Calculations on silicon dangling bond with two Si neighbors and one O neighbor, near the interface of a HfO$_2$/SiO$_2$ bilayer on Si(001) (0.6 Å into the Si from interface 1, the upper (001) face of Si against SiO2, total charge 0, reaction: Si-H → bare Si + H in a nearby bond) with r2SCAN + harmonic transition-state theory (remark: one path at one site in one model; only H's modes are counted; no tunnelling; the same calculation in HSE06 missed its lab check) yield a forward-rate isotope ratio, H over D, at T = 125 °C of 1.9 and a forward-rate isotope ratio, H over D, at T = 400 °C of 1.6. With r2SCAN+rVV10, we obtain for single Mn atom on a freestanding h-BN monolayer with a tetravacancy made by removing one nitrogen atom and its three nearest neighbours (where it lands, in a periodic sheet of 68 atoms) an energy of the highest occupied state referenced to the atom-side vacuum level of -5.93 eV and a bottom empty electronic level, measured from the vacuum level on the side where the atom sits of -5.07 eV. Calculations on W substituting for one Nb atom at a depth of 4.6 Å in Nb(110) with RPBE on rescaled rev-vdW-DF2 geometries (remark: the same calculation in rev-vdW-DF2 missed its lab check on pure metals) yield an E$_f$(W_Nb) with respect to solid W and Nb of -0.10 eV. With r2SCAN+rVV10, we obtain for a freestanding anatase (I41/amd) TiO$_2$ (112) slab with 6 cation layers (with 1 HCl taken up on each face per 29 Å² cell) (remark: not checked against measurements) an out-of-plane distance between metal-ion layers 1 and 2, numbered from each free surface and averaged over the two of 2.294 angstrom, an out-of-plane distance between metal-ion layers 2 and 3, numbered from each free surface and averaged over the two of 2.335 angstrom and an out-of-plane distance between metal-ion layers 3 and 4, numbered from each free surface and averaged over the two of 2.320 angstrom. Calculations on the vacancy–Si complex ($\mathrm{V_{O}}$–$\mathrm{Si_{Hf}}$) in ordered Hf$_{0.5}$Zr$_{0.5}$O$_2$ (Pc) (polar orthorhombic phase, Hf and Zr in alternate (001) planes, charge -2, on the O site with 2 Hf at 2.04 to 2.13 Å and 1 Zr at 2.17 Å, atom: Si with 2 O at 1.73 to 1.74 Å, 1 Zr at 2.81 Å and 1 Hf at 2.89 Å, part of the defect) with r²SCAN yield a net Bader charge on Si in the ground state of 0.97 e. Calculations on an unsupported 0.68-nm-thick nanosheet with (110) faces, made of WSi$_2$ (I4/mmm) (3 atomic layers, with 5.6 N atoms/nm² adsorbed in an ordered layer on the top face, 300 K, current along [1-10]) with RPBE on rescaled r2SCAN geometries (remark: not checked against measurements) yield a Sharvin conductance per unit width with E$_F$ shifted by -0.2 eV of 5.16 G₀/nm, a Sharvin conductance per unit width with E$_F$ shifted by -0.1 eV of 5.28 G₀/nm, a Sharvin conductance per unit width with E$_F$ shifted by +0.1 eV of 5.47 G₀/nm and a Sharvin conductance per unit width with E$_F$ shifted by +0.2 eV of 4.79 G₀/nm. Calculations on electron-impact ion-pair formation from gas-phase Al(NH$_2$)$_3$ yielding Al(NH$_2$)$_2$⁺ and NH$_2$⁻ with r2SCAN-D4//ωB97X-D3(BJ) (remark: not checked against measurements) yield a 0 K thermochemical limit for the reaction of 10.56 eV. Calculations on an O atom (bonded to 2 Ga and 1 Zn; 2.54 Å from the defect) at an O vacancy holding one H (charge -1; as H on metal; the missing O was bonded to 2 In and 2 Ga; nearest metals Ga at 1.8 Å, Ga at 2.2 Å, In at 2.3 Å, In at 2.3 Å and Ga at 3.4 Å) in a-InGaZnO (In:Ga:Zn = 4:1:1) with LAK on r2SCAN geometries (remark: such values missed their lab check; a learned potential made the glass; the structure isn't a minimum in HSE06; it may ionize in a larger cell; metals trap two of the electrons, and in HSE06 such forms are almost never as stable as charge +1) yield a C_Q (e²qQ/h) of ¹⁷O of 3.44 MHz. With r2SCAN+rVV10, we obtain for the etch step (*O)SiF3 + H2O(g) → *OH + SiF3(OH)(g) (H2O breaking the last Si-O back bond; once the site has reacted with 2 HF) on a-SiO$_2$, surface OH number density = 4.1 per nm² (at a site where one Si atom starts bonded to F at 1.57, F at 1.57, F at 1.57, O at 1.59 Å, 1.45 nm² cell) (remark: one patch of a glass that a learned potential made; one site of one small amorphous model; the surface is metastable, as it has a lower form) a silicon-oxygen distance in the transition-state geometry, for the bond that forms of 1.73 angstrom, an oxygen-hydrogen distance in the transition-state geometry, for the bond that forms of 1.13 angstrom, an oxygen-hydrogen distance in the transition-state geometry, for the bond that breaks of 1.33 angstrom, a silicon-oxygen distance in the transition-state geometry, for the bond that breaks of 1.87 angstrom and a lower bound on the imaginary frequency of the transition state of 885 cm-1. With LDA, we obtain for wurtzite Zn0.67Mg0.33O with uncompensated vacancies on 2.08% of the O sites (stress-free, one quasi-random Zn32Mg16O47 cell) (remark: not checked against measurements) a clamped static relative permittivity perpendicular to the c axis of 7.88 and an ε$_∥$(0) for E ∥ c at fixed strain of 8.75. Calculations on the reaction HBr(g) → HBr(surface, split or whole) on HBr-modified wurtzite ZnO(10$\bar{1}$0) (8.9 molecules/nm² adsorbed on the clean surface) (1.34 nm² cell) with HSE06//r2SCAN+rVV10 (remark: not checked against measurements; a rebuilt layer, which a real surface needn't reach) yield a mean ΔE$_{rxn}$ from zero up to this coverage of -1.72 eV and an avg. reaction energy, initial coverage 6.0 nm⁻², final coverage as stated of -1.31 eV. Calculations on the gas-phase dissociative electron attachment e⁻ + AlH2(nPr) → AlH2⁻ + nPr with ωB97M-V//ωB97X-D3(BJ) (remark: not checked against measurements) yield a 0 K thermochemical limit for the reaction of 2.24 eV.